First-principles data

Calculations on a (11-20)-oriented CuPt-ordered GaAlAs2 surface (8.1 Å slab) with DFT-r2SCAN yield an average nearest-neighbor distance ⟨dNN⟩ of 2.432 Å, a film thickness t from the outermost nuclear positions of 6.509 Å and a minimum nearest-neighbour distance of 2.419 Å.

With rSCAN, we obtain for a (010) slab of Sc2In3AlN6 (thickness ≈ 10 Å, indices referred to the ordered cell, Sb substituted for the outermost N) a work function φ of 4.91 eV.

With DFT-PBE, we obtain for a (001)-oriented indium monotelluride surface [Fm-3m] (6.3 Å slab) a DOS near EF (about ±0.2 eV) of 0.388 states/eV per atom.

Calculations on the (100) surface of Mn2FeGe [Ama2] (8.3 Å film) with DFT-PBE yield a work function φ of 4.58 eV.